Calculated properties

formula  space group  theory  result
vacancy-ordered double perovskite Cs2TeBr6  Fm-3m  LDA  energy of formation -1.11 eV/atom
A15 Cr$_3$Si  -  r2SCAN  cohesive energy 3.94 eV per atom